[HISS] interstitial O in amorphous In-Zn oxide (In:Zn = 2:1), at a site where it rests at charge 0 as a peroxide ion, with O bonded to In at 2.17 Å, In at 2.18 Å, and O bonded to In at 2.14 Å, In at 2.26 Å, Fermi level at the conduction band minimum, against ½O2 (remark: a learned potential made the glass; not checked against measurements, and a related check on crystals missed; one site in one model): ΔE_f (charge 0) = 0.57 eV, ΔE_f (charge -2) = -1.54 eV
[r2SCAN+rVV10//rev-vdW-DF2] SiH2 adsorbed on the Ru(0001) surface (remark: the same calculation in rev-vdW-DF2 missed its lab check): ΔE_form (ref. SiH4(g) and H2(g)) = -2.38 eV
[RPBE//rev-vdW-DF2] RhCp adsorbed on Rh(211) (remark: the same calculation in rev-vdW-DF2 missed its lab check): formation energy relative to Rh(s), CH4(g) and H2(g) = 5.44 eV
[optB88-vdW//rev-vdW-DF2] Co(CH3C(O)CHC(CH2)O)(acac)2 adsorbed on Si-terminated CoSi2(111), acac: acetylacetonate (remark: the same calculation in rev-vdW-DF2 missed its lab check; some starts fell apart, so it may be short-lived): formation energy relative to Co(s), CH4(g), H2O(g) and H2(g) = 13.63 eV